PET-OMat-S (machine-learned potential) predicts that FeP4 (0 0 1) (space group No. 20) (slab thickness = 10.9 Å) has an E_surf of 1.06 J/m².

WC gives MoPt12In3 (space group P4/mmm) a density of states within about 0.4 eV of the Fermi energy of 0.620 states/eV per atom.

GAM predicts that As substituting for Sn in TiCoCuSn (space group F-43m) (1 in 8) has a maximum atom-resolved spin moment of 0.410 μ_B.

LDA gives Nb4AlC2As (space group No. 187) a density of states within about 0.4 eV of the Fermi energy of 0.380 states/eV per atom.

HSE06 gives VPt2S6 (space group No. 164) a maximum atom-resolved spin moment of 1.258 μ_B, a density of states within about 0.4 eV of the Fermi energy of 0.092 states/eV per atom and a spin polarization ratio near the Fermi energy of 42.99 %.

r2SCAN gives PtAu3 (space group No. 166) a formation energy per atom of 0.01 eV/atom.

HSE06 gives Ba2Se3 (space group No. 2) a computed Eg of 2.08 eV.

HSE06 gives NbW3Mo8 (0 1 0) (space group No. 65) (slab thickness = 14.1 Å) (remark: doubtful: it includes the strain energy of another functional's geometry) an E_surf of 3.89 J/m².

r2SCAN predicts that KH3O2 (space group P21/c) has a lattice parameter along the a axis of 5.818 Å, a lattice constant b of 5.733 Å and a length of lattice vector c of 7.825 Å.

PBEsol gives a (001) film of CaO2 (about 14 Å thick) a computed minimum direct band gap of 2.054 eV.

optB88-vdW predicts that Sr2CN2F2 (11-20) (space group No. 164) (slab thickness = 10.0 Å) has an ionisation energy of 4.15 eV.

PBEsol gives FeIr4Zn (1 1 0) (space group No. 123) (slab thickness = 7.6 Å) (remark: not the ground state) an average nearest-neighbor distance of 2.569 Å, a separation of the film's two opposite outermost atomic planes of 6.091 Å and a separation of the closest pair of atoms of 2.527 Å.

r²SCAN+SOC predicts that selenium replacing tellurium in Ni5InTe (space group No. 123) (1 out of 4) has a density of states within about 0.4 eV of the Fermi energy of 0.594 states/eV per atom.

LDA predicts that BaRhO6I (11-20) (space group No. 149) (slab thickness = 7.9 Å) (remark: doubtful: it includes the strain energy of another functional's geometry) has an E_surf of 0.92 J/m².

TASK gives Mg4CuSe5 (space group Immm) a density of states within about 0.4 eV of the Fermi energy of 0.332 states/eV per atom.

LAK predicts that a sheet of CrClBr2 (space group C2/m) (1 layer) has an electron affinity of 4.77 eV.

SG4 gives Si substituting for Al in GaAlS2Se (space group Cm) (1 in 6) (remark: doubtful: it includes the strain energy of another functional's geometry) a substitution energy of 2.44 eV.

r²SCAN+rVV10+SOC predicts that titanium replacing zirconium in Zr2Pd9Ge (space group No. 123) (1 out of 4) has a substitution energy of 0.78 eV.

r2SCAN gives SnBiSe3 (0 1 0) (space group No. 11) (slab thickness = 8.1 Å) an E_surf of 0.21 J/m².

r2SCAN gives RaAs2O6 (space group No. 162) an effective mass of electrons of 0.41 mₑ.

PBEsol+DMFT gives Hf5MnRh4 (space group No. 123) a largest persistent d-electron local moment in the paramagnet of 0.168 μ_B, a largest unscreened (instantaneous) d-shell local moment of 1.768 μ_B and a m*/m_band of 1.095.

r²SCAN+rVV10 gives sulfur replacing oxygen in NiPtO3 (space group No. 148) (1 out of 24) (remark: not the ground state) a total magnetic moment per cell of 16 μ_B and a maximum atom-resolved spin moment of 1.644 μ_B.

PBEsol predicts that trigonal K2SiH6 (11-20) (slab thickness = 10.6 Å) has an electron affinity of 2.34 eV.

PBEsol gives SrMgAl4 (space group No. 191) a formation energy per atom of -0.13 eV/atom.